{"formula": "rhombohedral Pt3Te4(0001)/rock-salt MgO(100) interface", "xc": "r²SCAN+rVV10 with HSE06 band edges", "remark": "this method failed a lab check: a barrier's change between two metals on one substrate", "E_c − E_F at the interface [eV]": 4.67, "E_F − E_v at the interface [eV]": 2.02}
{"formula": "P63/mmc V2AlC(0001) on Pnna GeAsSe(001)", "xc": "r²SCAN+rVV10 with HSE06 band edges", "remark": "this method failed a lab check: a barrier's change between two metals on one substrate", "E_c − E_F at the interface [eV]": 1.19, "E_F − E_v at the interface [eV]": 1.08}
{"formula": "Ge(111) contacted by TiAl", "xc": "r²SCAN with HSE06 band edges", "remark": "this method failed a lab check: a barrier's change between two nitrides or other such compounds on Si or Ge", "E_c − E_F at the interface [eV]": 0.498, "E_F − E_v at the interface [eV]": 0.154}
{"formula": "β′-TaRu(101)/tetragonal CdZnTe2(112) [zincblende (110)] interface", "xc": "r²SCAN+rVV10 with HSE06 band edges", "remark": "this method failed a lab check: a barrier's change between two metals on one substrate", "E_c − E_F at the interface [eV]": 0.00206, "E_F − E_v at the interface [eV]": 1.53}
{"formula": "fcc Al(111)/hexagonal MoS2(0001) interface", "experiment": "Al on MoS2: Schottky barrier for electrons 50 meV (monolayer, approximate, transistor contact)", "xc": "r²SCAN+rVV10 with HSE06 band edges", "remark": "this method failed a lab check: a barrier's change between two metals on one substrate", "E_c − E_F at the interface [eV]": 0.475, "E_F − E_v at the interface [eV]": 0.971}
{"formula": "Fm-3m Ag(100) on Pnma Sn2S3(001)", "xc": "r²SCAN+rVV10 with HSE06 band edges", "remark": "this method failed a lab check: a barrier's change between two metals on one substrate", "E_c − E_F at the interface [eV]": 0.313, "E_F − E_v at the interface [eV]": 0.911}
{"formula": "cubic Ca(100)/cubic C(100) interface", "xc": "r²SCAN+rVV10 with HSE06 band edges", "remark": "this method failed a lab check: a barrier's change between two metals on one substrate", "E_c − E_F at the interface [eV]": 4.06, "E_F − E_v at the interface [eV]": 1.24}
{"formula": "cubic MgAu(100)/rock-salt MgO(100) interface", "xc": "r²SCAN+rVV10 with HSE06 band edges", "remark": "this method failed a lab check: a barrier's change between two metals on one substrate", "E_c − E_F at the interface [eV]": 4.09, "E_F − E_v at the interface [eV]": 2.61}
{"formula": "InGaP2(001) contacted by Eu", "xc": "r²SCAN with HSE06 band edges", "remark": "this method failed a lab check: a barrier's change between two contacts on one III–V crystal; this method failed a lab check: a barrier's change between two nitrides or other such compounds on Si or Ge", "E_c − E_F at the interface [eV]": 0.285, "E_F − E_v at the interface [eV]": 1.45}
{"formula": "hexagonal Mg(10-10)/ferroelectric orthorhombic HfO2(100) interface, lattice match 2", "xc": "r²SCAN+rVV10 with HSE06 band edges", "remark": "this method failed a lab check: a barrier's change between two metals on one substrate", "E_c − E_F at the interface [eV]": 1.17, "E_F − E_v at the interface [eV]": 4.87}
{"formula": "Im-3m Li(100) on I-42m NiSi3P4(102)", "xc": "r²SCAN+rVV10 with HSE06 band edges", "remark": "this method failed a lab check: a barrier's change between two metals on one substrate", "E_c − E_F at the interface [eV]": 0.513, "E_F − E_v at the interface [eV]": 0.399}
{"formula": "Fm-3m Au(111) on F-43m GaP(111)B", "experiment": "Au on GaP: Schottky barrier for electrons 1.28 eV (photoresponse), Schottky barrier for holes 0.96 eV (p-type)", "xc": "r²SCAN+rVV10 with HSE06 band edges", "remark": "this method failed a lab check: a barrier's change between two metals on one substrate", "E_c − E_F at the interface [eV]": 1.41, "E_F − E_v at the interface [eV]": 0.800}